crystal & space group & system & theory & remark & distance between Sr and its nearest neighbor Te in the -2 charge state [Å] & strontium displacement from the lattice site in the -2 charge state [Å] & distance between Sr and its nearest neighbor Te in the -3 charge state [Å] & strontium displacement from the lattice site in the -3 charge state [Å] \\
\hline
2H-MoTe2 & P63/mmc & substitutional Sr on the Mo site (Sr_Mo) & DD-RSH-CAM & this charge state isn't settled & 3.00 & 0.05 & 2.99 & 0.01 \\